Simulation summary

O interstitial near the amorphous HfO2/amorphous InGaZn4O7 interface (3.1 Å into the amorphous InGaZn4O7 from interface 1, bonded to 1 Ga + 1 In + 2 Zn at charge 0, bonded to 1 Ga + 1 In + 2 Zn at charge -2) was studied in DFT (r2SCAN) (remark: one site in one model; shallow levels aren't counted; includes a wider rearrangement of the stack), where its stable charge with the Fermi level at the VBM of amorphous InGaZn4O7 equals 0.00 e and its stable charge with the Fermi level at the CBM of amorphous InGaZn4O7 equals -2 e. Within HISS, an O vacancy near the interface of amorphous Al2O3 on amorphous InGaZn4O7 (6.4 Å into the amorphous InGaZn4O7 from interface 1) (remark: one site in one model; shallow levels aren't counted; a lower structure may be missing) is found to have a stable charge with the Fermi level at the VBM of amorphous InGaZn4O7 of 2 e and a stable charge with the Fermi level at the CBM of amorphous InGaZn4O7 of 0.00 e.